DFT results

Q: What does HSE06 give for a freestanding sheet of monoclinic BiSbSeTe2 (P2/m, No. 10) (2 layers)?
A: The electron affinity χ is 4.44 eV.

Task: estimate the PBEsol result for tetragonal SrCaTi2O6(100) surface (I-42m, No. 121) (10.8 Å film).
Answer: electron affinity χ 3.68 eV

Q: What does RPBE give for the (100) surface of LiBGeO4 (I-4) (4.6 Å film)?
A: The electron affinity χ is 2.90 eV.

Q: What does rev-vdW-DF2 give for a sheet of SnGeSeTe (Pm) (2 layers) (remark: doubtful)?
A: The electron affinity χ is 4.89 eV.

Task: estimate the PBE result for a sheet of WMoO4 (Cm) (2 layers).
Answer: electron affinity χ 5.41 eV

Q: What does PBE give for a freestanding sheet of SnSSe (remark: doubtful)?
A: The electron affinity χ is 5.11 eV.

Q: What does PBEsol give for w-boron nitride(11-20) surface (7.7 Å film)?
A: The electron affinity χ is 2.78 eV.
When BN (cubic, F-43m) is measured, the electron affinity is -0.3 eV.

Q: What does rSCAN give for a sheet of 4H-SnS2 (P63mc) (1 layer)?
A: The electron affinity χ is 5.26 eV.
In experiments on SnS2 (P-3m1), the electron affinity is 4.16 eV (single crystal, 300 K, slight surface contamination, possible band bending, XPS and IPES).

Q: What does HSE06 give for hexagonal BaAgAs(11-20) surface (P63/mmc, No. 194) (9.1 Å film)?
A: The electron affinity χ is 2.66 eV.

Task: estimate the PBEsol result for the (001) face of titania(B) (C2/m, No. 12) (19.0 Å film).
Answer: electron affinity χ 4.66 eV
As measured, TiO2 (rutile, P42/mnm) has an electron affinity of 3.9 eV (approximate).

Q: What does PBEsol give for the (11-20) surface of GaAlN2 (P3m1) (4.7 Å film)?
A: The electron affinity χ is 3.90 eV.

Q: What does PBE+D3 give for a sheet of In2O2ClBr (Pmm2) (1 layer) (remark: doubtful)?
A: The electron affinity χ is 5.02 eV.

Task: estimate the LDA result for monoclinic GaAl3As3Sb(010) surface (Cm, No. 8) (6.1 Å film).
Answer: electron affinity χ 5.23 eV

Q: What does HSE06@PBE give for trigonal Cd5MgS5Se(10-10) surface (P31m, No. 157) (12.4 Å film)?
A: The electron affinity χ is 4.05 eV.

Task: estimate the PBE0@PBE result for trigonal MgZnSe2(11-20) surface (P3m1, No. 156) (10.4 Å film).
Answer: electron affinity χ 3.02 eV

Task: estimate the PBE result for rhombohedral Ga3Al2PAs4(11-20) surface (R3m, No. 160) (4.0 Å film).
Answer: electron affinity χ 3.66 eV

Q: What does PBE give for a freestanding sheet of ZnSnBr6?
A: The electron affinity χ is 4.94 eV.

Q: What does r2SCAN+D3(BJ) give for a freestanding sheet of orthorhombic ScHO2 (Cmc21, No. 36) (2 layers)?
A: The electron affinity χ is 0.66 eV.

Task: estimate the r2SCAN+rVV10 result for a freestanding sheet of rhombohedral Al2TeSe (R3m, No. 160) (3 layers) (remark: doubtful).
Answer: electron affinity χ 3.67 eV

Task: estimate the PBE result for 2H-silicon(11-20) surface (5.7 Å film, hydrogen-capped).
Answer: electron affinity χ 3.04 eV

Task: estimate the PBEsol result for the (110) face of stishovite (silicon dioxide) (P42/mnm, No. 136) (5.9 Å film).
Answer: electron affinity χ 3.98 eV
Experimentally, SiO2 (phase not stated) has an electron affinity of 0.9 eV.

Task: estimate the LDA result for trigonal Pb3C2Ge(11-20) surface (P3m1, No. 156) (6.0 Å film).
Answer: electron affinity χ 3.81 eV

Q: What does PBEsol give for the (11-20) surface of CdHgTe2 (P3m1) (6.9 Å film)?
A: The electron affinity χ is 3.85 eV.

Task: estimate the RPBE result for a bromine dopant on an iodine site in a sheet of Sc2PCl2I (1 in 4).
Answer: electron affinity χ 3.58 eV